We ran r2SCAN on the point defect Ir(Ga) in gallium monoarsenide (GaAs) and found that its nearest-neighbour distance d_NN of Ir (neighbour: As), charge -1 is 2.38 Å and its off-center displacement of Ir (charge state -1) is 0.16 Å.